DFT results

compound	method	remark	hopping barrier on the upper terrace [eV]	hopping barrier along the step's foot [eV]	barrier for descending the step by a hop, from its upper edge [eV]	Ehrlich-Schwoebel barrier by a hop (descent saddle less terrace saddle) [eV]	barrier for descending the step by exchange, from its upper edge [eV]	Ehrlich-Schwoebel barrier by exchange (descent saddle less terrace saddle) [eV]
Bi/Al(100), single adatom at a close-packed step	PBEsol	the same calculation in r2SCAN+rVV10 missed its lab check on barriers	0.581	0.347	0.868	0.278	0.980	0.389